| Compound | Space group | System | Method | Remark | Result |
|---|---|---|---|---|---|
| Cs7Au5O2 | Immm | electrons | r2SCAN+SOC | The undoped crystal's own electrons and holes change the coefficient by 10 μV/K or more up to 10¹⁸ per cm³ at 900 K, and the second set's often at heavier doping and lower temperature too. Those values hang on the gap, and on giving electrons and holes the same relaxation time. r2SCAN usually makes a gap too narrow. HSE06 gives these bands a gap of 1.71 eV | S at carrier concentration 1e+18 cm⁻³ and T = 300 K -442 μV/K; S at carrier concentration 1e+19 cm⁻³ and T = 300 K -258 μV/K; S at carrier concentration 1e+20 cm⁻³ and T = 300 K -115 μV/K; S at carrier concentration 1e+21 cm⁻³ and T = 300 K -24 μV/K |
| CoAsS | P213 | - | r²SCAN | - | position of the strongest Raman peak 261 1/cm; integrated intensity of the strongest Raman line as a percentage of the total 31; scattering efficiency per unit path length and solid angle of the strongest Raman peak 5300 ×10⁻⁹ per cm per sr; Raman scattering efficiency integrated over the whole spectrum 17000 ×10⁻⁹ per cm per sr; Tr(ε∞)/3 18.80 |
| monoclinic V2ScO6 | Cm, No. 8 | - | r2SCAN+U | - | average on-site force constant of Sc 184 N/m; average on-site force constant of V 615 N/m; average on-site force constant of O 241 N/m |
| triclinic Ni3As2O8 | P-1, No. 2 | at 600 K | r2SCAN+U | - | frequency below which phonons contribute 50% of κL in 100 nm grains 95 1/cm; frequency below which phonons contribute 90% of κL in 100 nm grains 256 1/cm |
| hexagonal Gd2O3 | P-3m1, No. 164 | at 300 K | r²SCAN | - | size of cubic forces relative to harmonic forces in per cent for classical thermal motion 15; percent of heat-carrying phonon scattering due to four-phonon processes 13; percentage of lattice thermal conductivity from wave-like tunnelling 5 |
| tetragonal AlAgSe2 | P-4m2, No. 115 | p-type conduction | r2SCAN+SOC | - | S at carrier concentration 1e+18 cm⁻³ and T = 600 K 732 μV/K; S at carrier concentration 1e+19 cm⁻³ and T = 600 K 534 μV/K; S at carrier concentration 1e+20 cm⁻³ and T = 600 K 342 μV/K; S at carrier concentration 1e+21 cm⁻³ and T = 600 K 170 μV/K |
| tetragonal MnZn4Te4Se | I-4, No. 82 | at 300 K | r2SCAN+rVV10 | - | heat-carrier mean free path (median) 210 nm; thermal-conductivity-weighted median phonon group velocity 2.1 km/s; median relaxation time τ of the heat carriers 93 ps |
| CdSiN2 | Pna21 | - | r²SCAN | - | frequency of the highest phonon mode 1018 1/cm; highest Γ-point LO phonon wavenumber 1018 1/cm; centroid of the phonon DOS 464 1/cm; Debye temperature ΘD based on the mean phonon frequency ⟨ω⟩ 890 K; max. phononic bandgap width 115 1/cm; ZPE 86.3 meV atom⁻¹ |
| hexagonal HfS2 | P63/mmc, No. 194 | - | HSE06+SOC | - | S (undoped, τ ∝ 1/DOS, 900 K) -368 μV/K |
| monoclinic V2CaO4 | P21/c, No. 14 | - | r2SCAN+U | - | F_vib including zero-point energy at 50 K 69 meV atom⁻¹; F_vib including zero-point energy at 100 K 68 meV atom⁻¹; F_vib including zero-point energy at 200 K 62 meV atom⁻¹; F_vib including zero-point energy at 298 K 49 meV atom⁻¹; F_vib including zero-point energy at 600 K -26 meV atom⁻¹; F_vib including zero-point energy at 1000 K -182 meV atom⁻¹ |
| GaP3O9 | Cc | - | r²SCAN | - | n for E ∥ (θ = 18° from z, φ = 0° from x) 1.609; refractive index nb (E ∥ b) 1.617; n for E ∥ (θ = 72° from z, φ = 180° from x) 1.625 |
| Ca3AsN | Pnma | - | HSE | - | clamped-ion dielectric permittivity ε(∞) 7.06; refraction index 2.66; optical birefringence 0.008; below-gap reflectance 0.205; electronic dipole polarizability 17.0 Å³ per formula unit |
| orthorhombic GeSeS | Pmm2, No. 25 | p-type conduction | r2SCAN+SOC | The undoped crystal's own electrons and holes change the coefficient by 10 μV/K or more up to 10¹⁸ per cm³ at 300 K, up to 10¹⁹ at 600 K and up to 10²⁰ at 900 K, and the second set's often at heavier doping and lower temperature too. Those values, of which some even have their sign reversed, hang on the gap, and on giving electrons and holes the same relaxation time. r2SCAN usually makes a gap too narrow. HSE06 gives these bands a gap of 0.92 eV | S at carrier concentration 1e+18 cm⁻³ and T = 900 K -83 μV/K; S at carrier concentration 1e+19 cm⁻³ and T = 900 K -1 μV/K; S at carrier concentration 1e+20 cm⁻³ and T = 900 K 257 μV/K; S at carrier concentration 1e+21 cm⁻³ and T = 900 K 110 μV/K |
| orthorhombic MnOSe | Pnma, No. 62 | - | r2SCAN+rVV10 | - | average on-site force constant of Mn 262 N/m; average on-site force constant of O 177 N/m; average on-site force constant of Se 138 N/m |
| triclinic SrZn(OH)4·H2O | P-1, No. 2 | - | r²SCAN | - | frequency of the highest phonon mode 3801 1/cm; highest Γ-point LO phonon wavenumber 3801 1/cm; centroid of the phonon DOS 928 1/cm; Debye temperature ΘD based on the mean phonon frequency ⟨ω⟩ 1780 K; max. phononic bandgap width 1180 1/cm; ZPE 172.5 meV atom⁻¹ |
| tetragonal YPS4 | I41/acd, No. 142 | - | r²SCAN | - | position of the strongest Raman peak 433 1/cm; integrated intensity of the strongest Raman line as a percentage of the total 36; scattering efficiency per unit path length and solid angle of the strongest Raman peak 1600 ×10⁻⁹ per cm per sr; Raman scattering efficiency integrated over the whole spectrum 4300 ×10⁻⁹ per cm per sr; Tr(ε∞)/3 5.47 |